Crystal & System & Functional & Remark & ¹⁷O quadrupole coupling C_Q (eQV_zz/h) [MHz] \\
\hline
a-InGaZnO4 & O atom (bonded to 1 In, 1 Ga and 1 Zn at 1.85 to 2.12 Å), quenched sample no. 7, free of defects & r²SCAN with semicore states & such values missed their lab check; a learned potential made the glass & 5.20 \\